Computed values

GaN, complex of Mg on the Ga site and O on the N site (Mg_Ga–O_N); HSE06; binding energy (Fermi energy at the valence band edge, positive means attraction): 0.85 eV; binding energy (Fermi energy at mid-gap, positive means attraction): 0.98 eV; binding energy (Fermi energy at the conduction band edge, positive means attraction): 0.98 eV; binding energy (neutral defects, positive means attraction): 4.04 eV
CuAl0.643B0.357Se2 (I-42d), random alloy; r2SCAN; average first-neighbour Al–Se interatomic distance: 2.39 Å; average first-neighbour B–Se interatomic distance: 2.12 Å
(112) triclinic B3S10Tl3 surface (P-1), terminated by 2 S, with 2 S and S beneath; r2SCAN; specific surface energy: 0.1 J m-2
GaN0.033P0.967 (P6_3mc), random solid solution; HSE06; bandgap calculated with spin–orbit coupling (SOC): 2.06 eV; calculated smallest direct gap: 2.09 eV; calculated Eg bowing factor: 8.25 eV